Calculated properties

r2SCAN run on Hf1 La2 O5 [No. 62] finished: La-projected ⟨ω_ph⟩ = 138 cm-1, Hf-projected ⟨ω_ph⟩ = 176 cm-1, O-projected ⟨ω_ph⟩ = 389 cm-1
r2SCAN run on lithium dihydrogen phosphate (LiH2PO4) [No. 33] finished: Li-projected ⟨ω_ph⟩ = 416 cm-1, H-projected ⟨ω_ph⟩ = 1615 cm-1, P-projected ⟨ω_ph⟩ = 632 cm-1, O-projected ⟨ω_ph⟩ = 508 cm-1